DFT results

When triclinic Li2Y14IrO14I7Br12 in No. 2 is calculated with hybrid DFT (HSE06), the calculated smallest direct gap is 2.21 eV. When La3Cu3Bi4 in I-43d is calculated with r²SCANh, the calculated smallest direct gap is 0.76 eV, the density ρ is 9.38 g cm⁻³ and the ΔE vs. competing phases is 7 meV per atom.